Calculated properties

Calculations on Sn-site Ca in cubic SnO2 (space group Pa-3) (1 in 16) with DD-RSH-CAM (remark: doubtful: the run may have ended in a false, metastable or unconverged electronic or spin state) yield a calculated widest DOS gap near the Fermi level E_F of 1.735 eV, a calculated energy separation between the highest filled and lowest empty states of 0.000 eV and a highest spin moment of any atom of 0.315 Bohr magnetons. When undoped SnO2 (rutile, P42/mnm) is measured, the band gap is 3.5 eV.